DFT results

Compound; Symmetry; Case; Theory; Calculated widest gap near the Fermi level [eV]; Calculated gap between filled and empty levels [eV]
Ga3P2As; R3, No. 146; -; HSE06; 1.908; 1.908
PbTe2; Pa-3, No. 205; -; DSH; 0.658; 0.658
SiP (silicon monophosphide); -; two-dimensional crystal; HSE06; 2.381; 2.381
Na2InRhO4; P2/m, No. 10; -; DD-r2SCANH; 3.873; 3.873